compound	case	method	remark	result
substrate-free Hf0.5Zr0.5O2 film with a thickness of 8 cation layers, cut parallel to the (011) plane of the polar Pca21 crystal	polar axis c, Hf and Zr in alternate planes, 1×2 cell, with 3 × (OH⁻ added on the positive face and H⁺ added on the negative face) per 75 Å² cell	r2SCAN+rVV10	not checked against measurements; it may have no barrier to the lower form; only metastable	mean cation Bader charge in cation layer 1 (counted from the polarization's positive face) 2.61 e; mean cation Bader charge in cation layer 2 (counted from the polarization's positive face) 2.66 e; mean cation Bader charge in cation layer 3 (counted from the polarization's positive face) 2.66 e; mean cation Bader charge in cation layer 4 (counted from the polarization's positive face) 2.67 e; mean cation Bader charge in cation layer 5 (counted from the polarization's positive face) 2.67 e; mean cation Bader charge in cation layer 6 (counted from the polarization's positive face) 2.66 e
isolated Al2O3(001) slab of 3 cation layers built from the θ phase (C2/m)	indexed on a 11.8 × 2.9 × 5.6 Å cell, bare	r2SCAN+rVV10	not checked against measurements	mean cation Bader charge in cation layer 1 (counted from the face with the higher vacuum level) 2.48 e; mean cation Bader charge in cation layer 2 (counted from the face with the higher vacuum level) 2.50 e; mean cation Bader charge in cation layer 3 (counted from the face with the higher vacuum level) 2.49 e
free-standing rutile (P42/mnm) TiO2(101) slab with 6 cation layers	at +2% biaxial strain, bare	r2SCAN+rVV10	not checked against measurements	mean cation Bader charge in cation layer 1 (counted from the surface, mean of both faces) 2.28 e; mean cation Bader charge in cation layer 2 (counted from the surface, mean of both faces) 2.35 e; mean cation Bader charge in cation layer 3 (counted from the surface, mean of both faces) 2.35 e
(210) slab in vacuum with 19 cation layers cleaved from bulk rock-salt MgO (space group Fm-3m)	bare	r2SCAN+rVV10	not checked against measurements	mean cation Bader charge in cation layer 1 (counted from the surface, mean of both faces) 1.67 e; mean cation Bader charge in cation layer 2 (counted from the surface, mean of both faces) 1.66 e; mean cation Bader charge in cation layer 3 (counted from the surface, mean of both faces) 1.67 e; mean cation Bader charge in cation layer 4 (counted from the surface, mean of both faces) 1.67 e; mean cation Bader charge in cation layer 5 (counted from the surface, mean of both faces) 1.67 e; mean cation Bader charge in cation layer 6 (counted from the surface, mean of both faces) 1.67 e
free-standing (-101) slab of monoclinic (P21/c) HfO2 with 8 cation layers	with 3 H2O taken up on each face per 35 Å² cell	r2SCAN+rVV10	not checked against measurements; sensitive to the arrangement of H	mean cation Bader charge in cation layer 1 (counted from the face with the higher vacuum level) 2.67 e; mean cation Bader charge in cation layer 2 (counted from the face with the higher vacuum level) 2.66 e; mean cation Bader charge in cation layer 3 (counted from the face with the higher vacuum level) 2.65 e; mean cation Bader charge in cation layer 4 (counted from the face with the higher vacuum level) 2.65 e; mean cation Bader charge in cation layer 5 (counted from the face with the higher vacuum level) 2.65 e; mean cation Bader charge in cation layer 6 (counted from the face with the higher vacuum level) 2.65 e
a free-standing (110) film of 7 cation layers cut from rock salt (Fm-3m) AlN	bare	r2SCAN+rVV10	not checked against measurements	mean cation Bader charge in cation layer 1 (counted from the surface, mean of both faces) 2.29 e; mean cation Bader charge in cation layer 2 (counted from the surface, mean of both faces) 2.46 e; mean cation Bader charge in cation layer 3 (counted from the surface, mean of both faces) 2.47 e; mean cation Bader charge in cation layer 4 (counted from the surface, mean of both faces) 2.47 e
free-standing (001) slab of monoclinic (P21/c) ZrO2 with 2 cation layers	with 2 × (O replaced by 2 F) on each face per 27 Å² cell	r2SCAN+rVV10	not checked against measurements	mean cation Bader charge in cation layer 1 (counted from the surface, mean of both faces) 2.77 e
freestanding 6-cation-layer (-201) slab cleaved from bulk C2/m β-Ga2O3	indexed on a 12.2 × 3.0 × 5.8 Å cell, 2×1 cell, with 2 HCl taken up on each face per 45 Å² cell	r2SCAN+rVV10	not checked against measurements	mean cation Bader charge in cation layer 1 (counted from the surface, mean of both faces) 1.91 e; mean cation Bader charge in cation layer 2 (counted from the surface, mean of both faces) 1.96 e; mean cation Bader charge in cation layer 3 (counted from the surface, mean of both faces) 1.95 e
a free-standing (110) film of 3 cation layers cut from rock salt (Fm-3m) GaN	bare	r2SCAN+rVV10	not checked against measurements	mean cation Bader charge in cation layer 1 (counted from the surface, mean of both faces) 1.37 e; mean cation Bader charge in cation layer 2 (counted from the surface, mean of both faces) 1.69 e
a free-standing (101) film of 6 cation layers cut from rutile (P42/mnm) GeO2	bare	r2SCAN+rVV10	not checked against measurements	mean cation Bader charge in cation layer 1 (counted from the surface, mean of both faces) 2.45 e; mean cation Bader charge in cation layer 2 (counted from the surface, mean of both faces) 2.59 e; mean cation Bader charge in cation layer 3 (counted from the surface, mean of both faces) 2.59 e
6-cation-layer free-standing (10-10) slab of hexagonal wurtzite ZnO (P63mc)	2×1 cell, with 2 HF taken up on each face per 34 Å² cell	r2SCAN+rVV10	not checked against measurements	mean cation Bader charge in cation layer 1 (counted from the surface, mean of both faces) 1.31 e; mean cation Bader charge in cation layer 2 (counted from the surface, mean of both faces) 1.27 e; mean cation Bader charge in cation layer 3 (counted from the surface, mean of both faces) 1.27 e
a free-standing (110) film of 4 cation layers cut from cubic (fluorite, Fm-3m) CeO2	bare	r2SCAN+rVV10	not checked against measurements	mean cation Bader charge in cation layer 1 (counted from the surface, mean of both faces) 2.31 e; mean cation Bader charge in cation layer 2 (counted from the surface, mean of both faces) 2.38 e